Computed values

When (30-34)[1-210] symmetric tilt grain boundary in hcp Ru is calculated with RPBE (remark: not checked against measurements), the work of separation is 4.01 J/m².
When the (201) twinning boundary in the β polymorph of Ga2O3 is calculated with r²SCAN (remark: not checked against measurements; may depend on the cell's size), the work of separation is 1.98 J/m².
When the MnP-type NiSi(010) / 12.3 F atoms per nm² / MnP-type NiSi(010) junction (listed from the bottom up, close-packed rows parallel) is calculated with RPBE (remark: the same calculation in r2SCAN missed its lab check; an idealized interface; a small or negative work is unsure), the work of separation (at the weakest cut) is -0.21 J/m².
We ran GGA-PBEsol on the Σ3 (111)[1-10] symmetric tilt grain boundary in diamond-cubic Ge (remark: not checked against measurements; may not be converged) and found that its work of separation is 2.50 J/m².
When the (11-21)[1-100] symmetric tilt grain boundary in hcp Hf is calculated with r²SCAN (remark: not checked against measurements), the work of separation is 3.79 J/m².
We ran GGA-PBEsol on the Σ67 (972)[-111] symmetric tilt grain boundary in bcc Mo (remark: not checked against measurements) and found that its work of separation is 4.63 J/m².
When the symmetric Σ17 (223) tilt boundary about [1-10] in rock-salt-structured MgO is calculated with GGA-PBEsol (remark: not checked against measurements), the work of separation is 2.72 J/m².
We ran RPBE on the fcc Cu(111)/Cu(111) interface with 3 × 10¹⁴ C atoms/cm² between the two sides (lower layer first, close-packed directions parallel, aligned electrodes) (remark: the same calculation in r2SCAN missed its lab check; an idealized interface) and found that its work of separation (at the weakest cut) is 1.94 J/m².